Simulation summary

At the r2SCAN+rVV10 level, the (201) face of demicheleite-(Cl) (bismuth thiochloride) shows an E_surf of 0.34 J/m².
According to r²SCAN, the (0001) Na3PtAu11Pb3 surface (P3m1, trigonal) (another cut) has an E_surf of 0.77 J/m².
At the r2SCAN+rVV10 level, the (001) UTiO5 surface (P2221, orthorhombic) (another cut) (remark: may be polar) shows an E_surf of 1.36 J/m².
According to r²SCAN, the (01-11) AcGaGe surface (P3m1, trigonal) has an E_surf of 0.85 J/m².
According to r2SCAN+rVV10, the (111) Pt2TiSn surface (Fm-3m, cubic) (another cut) (remark: perhaps lowered by a distortion) has an E_surf of 1.38 J/m².
According to r²SCAN, the (31-1) Ba2Pd2Pb surface (C2/c, monoclinic) has an E_surf of 0.55 J/m².
At the PBE level, the (001) RbIrSn4 surface (I4/mcm, tetragonal) shows an E_surf of 0.23 J/m².
According to r2SCAN+rVV10, the (111) β-zirconium monosilicide surface (Cmcm, orthorhombic) has an E_surf of 1.83 J/m².
According to r²SCAN, the (011) LiPbF3 surface (Amm2, orthorhombic) (remark: may be polar) has an E_surf of 0.52 J/m².
According to r²SCAN, the (061) PdAl12 surface (Cmmm, orthorhombic) has an E_surf of 1.00 J/m².
According to r2SCAN+rVV10, the (10-12) surface of CuMo2N3 (P-6m2) has an E_surf of 2.64 J/m².
At the r²SCAN level, the (110) surface of RaPtP (P213) shows an E_surf of 0.59 J/m².